Computed values

With PBE, we obtain for monoclinic GaAl5As6 [#12] a min. internuclear distance of 2.627 Å.
With PW91, we obtain for a (001)-oriented monoclinic CuAl5 surface [#10] (13.3 Å film) (remark: doubtful: it includes the strain energy of another functional's geometry) a surface formation energy of 0.78 J/m².
With PBEsol, we obtain for Pd [I4/mmm] (under +1% of biaxial strain in the (001) plane) a unit cell dimension a of 2.767 Å and a c of 3.817 Å.
Calculations on monoclinic Mg3ZnGe4O12 [#5] with PBEsol yield a mean nearest-neighbour (NN) distance of magnesium for a coordination number of 6 of 2.098 Å and a mean nearest-neighbour (NN) distance of zinc for a coordination number of 6 of 2.102 Å.
With r2SCAN, we obtain for oxygen substituting for nitrogen (site 2 of 4) in monoclinic MgZnSi2N4 [#4] (1 in 16) a substitution energy E_sub of 0.27 eV.
Calculations on a (100)-oriented orthorhombic nickel germanide surface [#62] (8.0 Å film) with PBE yield a work function of 4.61 eV.
With PBE, we obtain for a (11-20)-oriented WC-type molybdenum mononitride surface (7.2 Å film) an electronic DOS in a window of about ±0.2 eV centered on the Fermi energy of 0.682 states/eV per atom.
Calculations on aluminum substituting for zinc in trigonal ordered Mg0.5Zn0.5O [#156] (16.7% Al) with r2SCAN yield a unit cell dimension a of 3.266 Å, a c of 5.123 Å, a doped-site bond distance d_avg, averaged over the 4 nearest neighbours of 1.796 Å and a lattice volume change on a per-atom basis of 0.072 %.
Calculations on a (110) film of Li (about 10 Å thick) with PBEsol yield an electronic DOS in a window of about ±0.2 eV centered on the Fermi energy of 0.514 states/eV per atom.
With r2SCAN, we obtain for the (11-20) surface of CdHgSeTe [P3m1] (4.6 Å film) a surface formation energy of 0.16 J/m².
With PBE+D3(BJ), we obtain for chlorine substituting for sulfur (site 4 of 4) in orthorhombic Mo3ReS8 [#25] (1 in 16) (remark: doubtful) an electronic DOS in a window of about ±0.4 eV centered on the Fermi energy of 0.355 states/eV per atom.
Calculations on a (10-10)-oriented 2H-GaCuO2 surface [#194] (13.1 Å film) with HSE06+D3(BJ) yield an ionization energy of 5.84 eV.
Calculations on a neutral monovacancy (site 2 of 2) in 4H-elemental silver [#194] (36-atom cell) with PBEsol yield an average outward displacement of the defect's nearest neighbors of -0.027 Å and a max. displacement of host atoms of 0.028 Å.
With WC, we obtain for a (10-10)-oriented hexagonal ordered Ge0.75Si0.25 surface [#186] (3.4 Å film, hydrogen-capped) an ionization energy of 4.83 eV.
With LDA, we obtain for a sheet of SnZnSe2 [R3m] (1 layer) a heat of formation of -0.34 eV per atom.
Calculations on a neutral P vacancy (next to 6 Ag and 3 Ca) in CaAgP [P-62m] (27-atom cell, from the pure elements) with PBEsol (remark: doubtful: it includes the strain energy of another functional's geometry) yield a formation energy E_f of 2.38 eV.
Calculations on antimony substituting for silicon (next to 2 Ge and 2 Si) in orthorhombic Si2CGe [#25] (1 in 16) with PBE yield a substitution energy E_sub of 1.37 eV.
With PBEsol, we obtain for SnPbPCl [P2/m] a density of 6.257 g/cm3, a mean NN distance of 2.871 Å, a unit cell dimension a of 7.128 Å, a unit-cell parameter b of 4.143 Å, a c of 7.448 Å and a ∠(a, c) of the conventional cell of 108.8 °.
Calculations on orthorhombic NaLi2N3O6 [#44] with PBEsol (remark: doubtful: it includes the strain energy of another functional's geometry) yield an E_mix (ref. NaNO2 and LiNO2, both Imm2) of 13.00 meV per atom.
With LDA, we obtain for a neutral Si-on-Cr antisite in a sheet of CrSiTe3 (30-atom cell, from the pure elements) (remark: doubtful: it includes the strain energy of another functional's geometry) a formation energy E_f of 0.14 eV.
Calculations on orthorhombic antimony(III) selenide [#62] with PBE (remark: doubtful: the k-points may have missed a band edge, or a crossing of bands) yield a theoretical band gap of 0.84 eV. When it is measured, the band gap is 1.2 eV (300 K).
With optB88-vdW, we obtain for a (11-20)-oriented rhombohedral LiScS2 surface [#166] (3.7 Å film) an electron affinity of 3.47 eV.
With r2SCAN, we obtain for monoclinic lanthanum lutetium oxide [#11] a volume of 14.5 Å³/atom.
With LDA, we obtain for a (001) surface slab of Ru2Al3 (about 7 Å thick) a work function of 3.63 eV.
With PBE, we obtain for B1 lead sulphide (remark: doubtful: it includes the strain energy of another functional's geometry) a heat of formation of -0.55 eV per atom. In experiments on it, the formation enthalpy is -23.5 kcal/mol, or -0.51 eV/atom (298 K).
With PBE+D3, we obtain for a two-dimensional structure of rhombohedral Bi2SSeTe [#160] (1 layer) (remark: doubtful) an ionization energy of 5.92 eV.
With PBEsol, we obtain for aluminum substituting for copper in tetragonal CuCr2Se4 [#141] (1 in 4) (remark: doubtful: the average over energy may be far from the value at the Fermi level itself, and can even change the other way) an electronic DOS in a window of about ±0.4 eV centered on the Fermi energy of 0.254 states/eV per atom.
With LDA, we obtain for a (001)-oriented rock-salt zirconium monocarbide surface [#225] (7.1 Å film) an electronic DOS in a window of about ±0.2 eV centered on the Fermi energy of 0.189 states/eV per atom.
Calculations on a (110) surface slab of SrCa2F6 (about 10 Å thick ({111} on the underlying cubic axes), with Cl for the outermost F) with PBE yield an ionization energy of 8.52 eV.
Calculations on rhombohedral InAlO3 [#161] with LDA yield a heat of formation of -2.56 eV per atom.
Calculations on tetragonal ordered Sn0.25Si0.75 [#122] with LDA yield a volume of 17.9 Å³/atom.
Calculations on a (110)-oriented cubic zinc telluride surface (10.7 Å film) with PBEsol yield a surface formation energy of 0.34 J/m². In experiments on it, the surface energy is 0.56 J/m² ((110) face, fracture energy, fracture experiments).